First-principles data

| Compound | Symmetry | Method | Calculated energy gap of the non-polar reference [eV] |
|---|---|---|---|
| SrSi<sub>6</sub>N<sub>8</sub> | Imm2 | r2SCAN | 3.61 |
| silver sulfide iodide | R3 | r2SCAN | 0.81 |
| MnIn2CrO6 | P1 | r²SCAN+U | 1.57 |
| BiNi<sub>2</sub>ScO<sub>6</sub> | R3 | r²SCAN+U | 1.45 |